crystal, case, functional, remark, result
"Cu(100), with half a layer of Cl in fourfold hollows (c(2×2))", "reaction SiMe3(NMe2) → C5H14NSi* + H* (by C-H scission, on the surface's metal atoms; SiMe3(NMe2) = (dimethylamino)trimethylsilane), 1.01 nm² cell", r²SCAN+rVV10, -, dTS(C–H) of the bond cleaved in the reaction 1.81 Å; lower bound on the magnitude of the imaginary vibrational frequency at the transition state 463 1/cm; zero-point correction to the activation energy measured from the separated reactants -0.10 eV
clean Mo(110), "ordered monolayer of the amine C4H11N (R-NH2 → RNH2*, R = butyl), surface density 4.09 molecules per nm², 2 in each cell", rev-vdW-DF2, this kind of calculation missed its lab check; such changes were mostly too negative, coating-induced work function change -2.50 eV
hexagonal BN, "pair made of interstitial H and a N antisite on the B site, at the experimental lattice parameters, charge state +1, C_3v symmetry", DFT (PBEsol), -, H···N distance from the defect H atom to the nearest acceptor it points toward 1.783 Å; N–H bond length at the defect 1.075 Å
the reaction N2* → 2 N* on Ni(111), -, RPBE//rev-vdW-DF2, -, "ETS − EIS, with the adsorbed reactant as initial state 2.41 eV; transition-state energy relative to the gas-phase reactant 2.32 eV"
interstitial F in non-crystalline In-Ga oxide of metal ratio In:Ga = 2:1, "fluoride site at q = -1, bond lengths F–Ga 2.05 Å, F–In 2.17 and 2.59 Å, Fermi level at the CBM, relative to ½F2", HSE06 (relaxed in HSE06), a learned potential made the glass; not checked against measurements; one site in one model, "defect formation energy, q = -1 -2.63 eV"
3-atom Ag cluster on the bare TaC(100) surface, "lowest-energy isomer identified, without surface reaction", RPBE, the same calculation in r2SCAN+rVV10 missed its lab check, "−E_form per atom of the adsorbed cluster, relative to isolated adatoms (positive = stable) 0.22 eV; ΔE for detaching one adatom to infinite separation on the surface 0.39 eV; E_f/atom, referenced to the bulk metal 0.64 eV; per-atom atomisation energy of the adsorbed cluster into gas-phase atoms, leaving the clean slab 1.38 eV"
SiCl4 on the GaN(0001) surface with three Cl atoms per four top-layer Ga, "coverage 0.95 × 10¹⁴ cm⁻², molecular state", r²SCAN+rVV10, the slab has an unscreened polarization field; a bond of the surface opens, "adsorbate net charge from Bader analysis 0.00 e; adsorption-induced change in vacuum level, ΔE_vac -0.02 eV"
the gas-phase dissociative ionization e⁻ + TaCl3Br → TaCl2Br + Cl⁺ + 2 e⁻, -, B2GP-PLYP-D3(BJ)//ωB97X-D3(BJ), not checked against measurements; a ground state's spin is unsure, thermodynamic energy threshold E_thr at 0 K 17.42 eV